Q: What does vdW-DF-cx give for 1T-NbTe$_2$?
A: The density of states N(E) averaged over approximately E$_F$ ± 0.2 eV is 0.680 states/eV per atom and the average Fermi velocity is 4.383 10⁵ m/s.

Task: estimate the r²SCAN result for trigonal HfNbSi$_2$C$_4$ (space group P3m1, no. 156) (-0.75% biaxial strain in the (0001) plane).
Answer: wavenumber of the lowest-lying optical phonon at the Brillouin zone centre (negative if imaginary) 52.91 cm^-1

Task: estimate the GGA-PBEsol result for tetragonal Rb$_2$LiOCl (space group P4/mmm, no. 123) (remark: doubtful).
Answer: directionally averaged hole effective mass (harmonic mean) 1.514 m_e

Task: estimate the PBEsol+D3 result for CdIn2GeO6 (space group R-3).
Answer: conduction-band effective mass 0.15 m_e

Task: estimate the rev-vdW-DF2 result for monoclinic La$_4$AsPCl$_4$ (space group C2/m, no. 12).
Answer: theoretical VBM–CBM gap 0.00 eV

Q: What does r²SCAN give for tetragonal PbTiO$_3$ (space group P4mm, no. 99) (+3% biaxial strain in the (100) plane)?
A: The wavenumber of the lowest-lying optical phonon at the Brillouin zone centre (negative if imaginary) is 95.84 cm^-1, the mean κ$_{lat}$ (T = 300 K) is 4.636 W m⁻¹ K⁻¹, the lattice thermal conductivity perpendicular to the c axis at room temperature is 5.428 W m⁻¹ K⁻¹, the phonon thermal conductivity along the c-axis at room temperature is 3.053 W m⁻¹ K⁻¹ and the mean κ$_{lat}$ of the monoisotopic crystal at room temperature is 4.649 W m⁻¹ K⁻¹.
Experimentally, unstrained PbTiO3 (P4mm) has a thermal conductivity of 2 W/(m K) (single crystal).

Task: estimate the r²SCAN result for monoclinic Pb$_2$Sn$_2$Se$_2$STe (space group Cm, no. 8).
Answer: volume 29.4 Å^3/atom

Q: What does r²SCAN give for IrRh2Zn (space group I4/mmm)?
A: The resistivity–mean free path product in the basal plane is 9.895 10⁻¹⁶ Ω m² and the ρλ along the c-axis is 11.56 10⁻¹⁶ Ω m².

Q: What does GGA-PBEsol give for cubic TiNi$_4$Pt (space group F$\bar{4}$3m, no. 216)?
A: The wavenumber of the lowest-lying optical phonon at the Brillouin zone centre (negative if imaginary) is 100.2 cm^-1.

Q: What does PBEsol+DMFT give for hexagonal Co$_9$Ni$_2$Ir (space group P$\bar{6}$2m, no. 189)?
A: The theoretical VBM–CBM gap is 0.00 eV.

Q: What does HSE give for orthorhombic GaAlAsSb (space group Pmc2$_1$, no. 26)?
A: The theoretical VBM–CBM gap is 0.87 eV.

Q: What does PET-OMAD-S (machine-learned potential) give for MAX-phase Zr$_2$InN (-1% biaxial strain in the (11-20) plane)?
A: The volume is 16.8 Å^3/atom.

Q: What does vdW-DF-cx give for cubic Ta$_3$Rh (space group Fm$\bar{3}$m, no. 225)?
A: The density of states N(E) averaged over approximately E$_F$ ± 0.2 eV is 0.521 states/eV per atom and the average Fermi velocity is 3.488 10⁵ m/s.

Q: What does r²SCAN give for tetragonal Ga$_2$Te$_5$ (space group I4/m, no. 87)?
A: The wavenumber of the lowest-lying optical phonon at the Brillouin zone centre (negative if imaginary) is 65.80 cm^-1, the mean κ$_{lat}$ (T = 300 K) is 2.662 W m⁻¹ K⁻¹, the lattice thermal conductivity perpendicular to the c axis at room temperature is 2.080 W m⁻¹ K⁻¹, the phonon thermal conductivity along the c-axis at room temperature is 3.826 W m⁻¹ K⁻¹ and the mean κ$_{lat}$ of the monoisotopic crystal at room temperature is 2.705 W m⁻¹ K⁻¹.

Task: estimate the r²SCAN result for cubic ZrNbV$_4$ (space group F$\bar{4}$3m, no. 216) (-0.5% uniaxial strain along [111]).
Answer: volume 15.7 Å^3/atom

Q: What does HISS give for SrMgZnGa2 (space group I-4m2) (at 1 GPa)?
A: The wavenumber of the lowest-lying optical phonon at the Brillouin zone centre (negative if imaginary) is 99.19 cm^-1.

Task: estimate the HSE result for rhombohedral MoV$_2$S$_6$ (space group R$\bar{3}$, no. 148) (+1.6% uniaxial strain along [11-20]).
Answer: theoretical VBM–CBM gap 0.00 eV

Q: What does PET-MAD-S 1.6 (machine-learned potential) give for Mg2Cd2TeS3 (space group Pm)?
A: The volume is 27.6 Å^3/atom.

Task: estimate the GGA-PBEsol result for tetragonal YSc$_2$InN$_4$ (space group I$\bar{4}$m2, no. 119).
Answer: directionally averaged hole effective mass (harmonic mean) 0.392 m_e, Hill-averaged shear modulus G$_H$ 125.9 GPa, E$_{VRH}$ 309.0 GPa, C$_{11}$ 338.5 GPa and C$_{12}$ 109.9 GPa

Q: What does PET-OMAD-S+D3(BJ) (machine-learned potential) give for CdCN2 (space group I-42d) (+0.75% biaxial strain in the (100) plane) (remark: without LO-TO splitting)?
A: The top zone-centre optical mode is 2075 cm^-1.

Task: estimate the PET-OMAD-S (machine-learned potential) result for orthorhombic W$_2$IrRu (space group Cmmm, no. 65).
Answer: volume 14.6 Å^3/atom

Task: estimate the GGA-PBEsol result for MgSc3Mn2 (space group P4/mmm).
Answer: density of states N(E) averaged over approximately E$_F$ ± 0.2 eV 1.237 states/eV per atom, spin polarization P close to the Fermi level -62.43 %, Hill-averaged shear modulus G$_H$ 35.73 GPa, E$_{VRH}$ 91.52 GPa, C$_{11}$ 121.4 GPa and C$_{12}$ 44.91 GPa

Q: What does GGA-PBEsol give for K2InCl5 (space group C2) (on the lattice of K2InBr5) (remark: without LO-TO splitting)?
A: The top zone-centre optical mode is 282 cm^-1.

Q: What does r²SCAN give for orthorhombic Co$_3$MoN$_4$ (space group Pmn2$_1$, no. 31) (remark: without LO-TO splitting)?
A: The top zone-centre optical mode is 680 cm^-1.